Sc2InAl2N5 (space group R3m)
functional: r²SCAN
enthalpy of formation: -1.32 eV/atom

CsMg₃ZnPAs₂ (space group Pmm2, no. 25)
functional: LDA
enthalpy of formation: -0.60 eV/atom

In₃GaAlN₅ (space group R3m, no. 160), (101̄0) in-plane biaxial strain of -3%
functional: HSE
volume: 13.1 Å^3/atom

TaZr₂Si₃C₆ (space group P3m1, no. 156)
functional: r²SCAN
volume: 12.9 Å^3/atom

Ti₂Pt₂S₇Te (space group Cm, no. 8)
functional: MACE-MPA-0+D3(BJ) (machine-learned potential)
shear modulus (VRH average): 19.39 GPa
E_VRH: 51.86 GPa
largest normal-mode wavenumber at the simulation cell's Brillouin-zone center: 393.2 cm^-1
Poisson's ratio (Voigt–Reuss–Hill average): 0.337
speed of sound (longitudinal, polycrystalline): 3.652 km s⁻¹
speed of sound (shear waves, polycrystal): 1.810 km s⁻¹

ScNiAl₂ (space group Cmcm, no. 63)
functional: r²SCAN
enthalpy of formation: -0.70 eV/atom

Cs2MgH4 (space group I4/mmm), -2.4% biaxial strain in the (100) plane
functional: HISS
calculated Eg: 4.49 eV

RbCaSb (space group P4/nmm)
functional: optPBE-vdW
calculated Eg: 1.57 eV